Simulation summary

We ran ωB97X-D3(BJ) on gaseous SbMe2(tBu)⁺ (doublet, cation of: (tert-butyl)dimethylantimony) and found that its shortest Sb-C distance (center to ligand) is 2.105 Å, its longest Sb-C distance (center to ligand) is 2.166 Å, its smallest C-Sb-C angle is 105 degrees and its largest C-Sb-C angle is 110 degrees.

We ran r²SCAN+rVV10//rev-vdW-DF2 on the reaction RuCl4* → RuCl3* + Cl* on Al-terminated RuAl(100) precovered with 5.6 Cl per nm² (surface cell area 1.07 nm²) (remark: the same calculation in rev-vdW-DF2 missed its lab check on clean surfaces' barriers; the barrier may be too high, as the path starts above the reactants' lowest state; the layer rearranges into a higher form than its reference, and a lower one may exist; the search may have missed a lower arrangement of the layer; may be bound too weakly, as this method favours another spin) and found that its activation barrier from the adsorbed reactant is 1.01 eV, its energy of the transition state relative to the gas-phase reactant is -4.17 eV and its energy of the transition state less that on the clean surface, both relative to the gas is 2.30 eV.